Computed values

formula, case, method, remark, ΔEB(Zn 2p3/2) relative to the substrate line [eV], "Zn 2p3/2 CLS in the initial-state approximation, relative to the substrate peak [eV]", final-state contribution to the Zn 2p3/2 core-level shift relative to the substrate peak [eV]
fluorinated ZnO(10-10) (wurtzite) with F at 11.9 per nm², "surface Zn atom (bonded to O and 2 F, and to N of the adsorbate; 0.2 Å below the adsorbate-free surface's top heavy atom) beside intact adsorbed pyridine, surface coverage 0.75 nm⁻²", r2SCAN ΔSCF on r2SCAN+rVV10 geometries, "its lab check passed, but had no case like this; the surface is metastable, as it has a lower form; a bond of the surface opens", 0.42, -0.26, 0.68